With r²SCAN, we obtain for Ir₂O₃ (space group No. 167) (non-spin-polarized) an E_f of -0.49 eV atom⁻¹.

Calculations on Cu₂Nb₂O₁₂Ti₃ (space group No. 2) with DD-r2SCANH with spin-orbit coupling yield an energy by which the lowest direct gap exceeds the band gap with the DD-r2SCANH functional of 0.05 eV.

With r2SCAN+rVV10, we obtain for B₃F₃O₃ (space group No. 167) an E_f of -2.72 eV atom⁻¹. In the lab, B3F3O3 (phase not stated) shows a formation enthalpy of -2454 kJ/mol (298.15 K, solution calorimetry).

Calculations on Cu₃Ge₄Mg₄Zn (space group No. 215) with r2SCAN+rVV10 yield a compression modulus of 81 GPa.